Calculated properties

Crystal & Symmetry & Case & Functional & Remark & Result \\
\hline
CsGaH4 & Pnma & (100) surface, 9.9 Å film & HISS+SOC & doubtful: it includes the strain energy of another functional's geometry & surface energy γ 0.12 J/m^2 \\
Sc2Cu2Sn & #127 & (100) face, 10.6 Å film & LDA & - & WF 3.73 eV \\
ordered Cs0.2Rb0.8Br & #139 & (100) face, 9.8 Å film & r2SCAN+D3(BJ) & - & surface energy γ 0.26 J/m^2 \\
La6RhSb2 & P31m & Sn substituting for Sb, 1 in 6 & HSE06 & doubtful: it includes the strain energy of another functional's geometry & ΔE_sub 1.05 eV \\